Computed values

Crystal; Space group; System; Functional; Remark; Result
monoclinic Y2InGaSe; No. 8; -; DFT (LDA); doubtful: it includes the strain energy of another functional's geometry; mixing energy relative to Y2Ga2Se and Y2In2Se in the R-3m structure 14.67 meV/atom
tetragonal Mg2SSe; No. 115; uniaxial strain ε = -2.4% along [001]; DFT-r2SCAN; -; mean ε_trans 0.993 %
orthorhombic Hf3ZrTi2Au3Cu3; No. 35; -; DFT-r2SCAN; -; volume 17.3 A^3/atom
cubic Ba2GaNbO6; No. 225; -; DFT-PBEsol; -; E_f -2.82 eV atom⁻¹
rhombohedral Ni4Au; No. 166; -; DFT-PBEsol; -; net magnetic moment μ 0.47 μB/atom
tetragonal Cs2RuBr2Cl4; No. 139; -; r²SCAN+SOC; -; calculated band gap 0.00 eV
trigonal LiBiCl6; No. 149; -; PET-MAD-S 1.6 (machine-learned potential); without LO-TO splitting; highest-frequency Γ mode without LO–TO splitting 282 cm^-1
trigonal Cd6S3Se2Te; No. 156; -; DFT-r2SCAN; -; electron effective mass 0.11 mₑ
SrAgO2; P4/mmm; +1.6% uniaxial strain along [001], other dimensions held; HISS; -; calculated band gap 0.00 eV
BaCaMg; I4mm; -; r²SCAN+SOC; -; "mean density of states in a window of roughly ±0.2 eV centred on EF 1.039 states/eV per atom; Fermi-surface average of vF 3.399 10⁵ m/s"
orthorhombic CaAl2Te4; No. 66; -; DFT-r2SCAN; -; "average ε∞ 6.906; zero-frequency electronic refractive index (directional average) 2.628"
rhombohedral Sn7Si3C4; No. 160; -; DFT-PBEsol; -; E_f 0.58 eV atom⁻¹